* Cu2O [Pn-3m]: PBEsol0 calculated direct band gap 2.839 eV [measured: band gap 2.1 eV (cuprite)]